- methylated amorphous SiO2 as a model for SiOCH, with 2.8 Si–CH3 nm⁻² and 1.4 OH nm⁻², tricarbonyl(2,3-dimethylbutadiene)ruthenium adsorbed, in-plane cell area 1.45 nm²: transition-state theory on optB88-vdW//r²SCAN+rVV10 (remark: not checked against measurements; one patch of a glass that a learned potential made; the slab may have a lower form) lg(k_des/s⁻¹), molecular desorption, T = 150 °C 9.3, lg(k_des/s⁻¹), molecular desorption, T = 250 °C 11.1, lg(k_des/s⁻¹), molecular desorption, T = 350 °C 12.3, lg(k_des/s⁻¹), molecular desorption, T = 450 °C 13.1
- bare TiN(100) surface, tricarbonyl(2,3-dimethylbutadiene)ruthenium adsorbed on a full inhibitor layer of butylphosphonic acid (bound by BuPO3H2 → PC4H10O3* + ½ H2; 5.6 per nm²), in-plane cell area 1.78 nm²: transition-state theory on optB88-vdW//r²SCAN+rVV10 (remark: not checked against measurements; with estimated vibrations) lg(k_des/s⁻¹), molecular desorption, T = 150 °C 12.5
- bare W(110), bis(cyclopentadienyl)dimethylhafnium adsorbed on a full inhibitor layer of ethanol (bound by EtOH → C2H5O* + ½ H2; 6.7 per nm²), less one molecule per cell,, 1.48 nm² cell: transition-state theory on rev-vdW-DF2//r²SCAN+rVV10 (remark: not checked against measurements; the reference layer relaxed to a lower form; with estimated vibrations) lg(k_des/s⁻¹), molecular desorption, T = 150 °C 12.4
- bare Cu(111), H2 adsorbed on a full inhibitor layer of ethanethiol (bound by EtSH → C2H5S* + ½ H2; 6.1 per nm²), 1.48 nm² cell: transition-state theory on rev-vdW-DF2//r²SCAN+rVV10 (remark: r2SCAN+rVV10 missed its lab check on layers' densities and losses) lg(k_des/s⁻¹), molecular desorption, T = 150 °C 11.6, lg(k_des/s⁻¹), molecular desorption, T = 250 °C 11.5, lg(k_des/s⁻¹), molecular desorption, T = 350 °C 11.4, lg(k_des/s⁻¹), molecular desorption, T = 450 °C 11.3
- bare Ru(0001), (cyclopentadienyl)tris(dimethylamido)hafnium adsorbed on a full inhibitor layer of trimethoxy(propyl)silane (bound by Si(nPr)(OMe)3 → SiC6H15O3* + ½ H2; 1.9 per nm²), 1.57 nm² cell: transition-state theory on rev-vdW-DF2//r²SCAN+rVV10 (remark: not checked against measurements; with estimated vibrations) lg(k_des/s⁻¹), molecular desorption, T = 150 °C 12.6
- amorphous HfO2 surface with an OH density of 6.7 nm⁻², tetrakis(ethylmethylamido)hafnium adsorbed on a full inhibitor layer of butanethiol (bound by BuSH + OH* → C4H9S* + H2O; 3.3 per nm²), in-plane cell area 1.19 nm²: transition-state theory on r²SCAN+rVV10 (remark: not checked against measurements; one patch of a glass that a learned potential made; with estimated vibrations) lg(k_des/s⁻¹), molecular desorption, T = 150 °C 11.6
- (0001) face of beta-Si3N4 with a mixed termination of 6.0 Cl and 6.0 NH per square nanometre, (dimethylamino)trimethylsilane adsorbed, in-plane cell area 1.50 nm²: transition-state theory on ωB97M-V//r²SCAN+rVV10 (remark: not checked against measurements) lg(k_des/s⁻¹), molecular desorption, T = 150 °C 12.1, lg(k_des/s⁻¹), molecular desorption, T = 250 °C 12.9
- silicon (100) surface, 2×1 dimer reconstruction, with one chlorine atom on each dimer atom, tricarbonyl(2,3-dimethylbutadiene)ruthenium adsorbed, in-plane cell area 1.18 nm²: transition-state theory on r²SCAN+rVV10 (remark: not checked against measurements) lg(k_des/s⁻¹), molecular desorption, T = 150 °C 12.7